Simulation summary

Q: What does DFT (PBEsol) give for Ti2Hf3Nb2C7 in Imm2 (at 5 GPa)?
A: The d_max from Ti to its first coordination shell is 2.228 Å and the ΔV/V_0 is -1.740 %.

Q: What does r2SCAN meta-GGA give for B27 titanium monosilicide (+3.6% biaxial strain in the (001) plane)?
A: The d_max from Ti to its first coordination shell is 2.774 Å and the lattice strain Δd/d_0 of the (001) planes is -1.803 %.